[HSE06 on r²SCAN geometries] low-density amorphous InGaZnO4 (5.53 g/cm³), O atom (bonded to 3 Ga; 2.50 Å from the defect) at an O vacancy holding one H (charge +1; as H on metal; the missing O was bonded to 3 Ga and 1 Zn; nearest metals Ga at 2.1 Å, Zn at 2.2 Å, Ga at 2.4 Å, Ga at 2.5 Å and Ga at 3.1 Å) (remark: such values missed their lab check; a learned potential made the glass; the structure isn't a minimum in HSE06): quadrupole coupling C_Q of ¹⁷O = 5.80 MHz